First-principles data

With WC, we obtain for Li8PbO6 (space group R-3) (+1.6% uniaxial strain along [0001]) (remark: doubtful) a hole effective mass mh* harmonically averaged over directions of 1.537 m₀.
With MS2, we obtain for BaPbHf₂O₆ (space group P4/mmm) (remark: doubtful) a hole effective mass mh* harmonically averaged over directions of 1.520 m₀.